Crystal & System & Method & Minimum bond length at La in the minimum-energy configuration at the domain wall [Å] & net atomic charge of La from Bader analysis, most stable site at the DW [e] & Shortest La bond length in the preferred domain [Å] & q$_{Bader}$(La) in the preferred domain [e] \\
\hline
La in place of Hf paired with a vacancy of O at the 180° domain wall on (010) in polar orthorhombic (Pca21) Hf0.5Zr0.5O2 & with the tetragonal pattern reversed and the polar layers in register, which is locally Pbca, cations ordered in planes that alternate along c, charge +1, defect at (0, 0, 0) and (-0.25, -0.25, -0.25) of the non-polar parent's cell, 3-fold O site, one defect per 53 Å² of wall & r2SCAN+rVV10 & 2.32 & 2.15 & 2.32 & 2.15 \\
substitutional La on the Hf site at the 90° head-to-tail (011) domain wall of orthorhombic Pca2_1 HfO$_2$ & twin domains related by (a,c,b), b and c interchanged, defect charge -1, site (0, 0, 0) of the nonpolar parent cell, 74 Å² of wall per defect & r2SCAN+rVV10 & 2.22 & 2.14 & 2.21 & 2.14 \\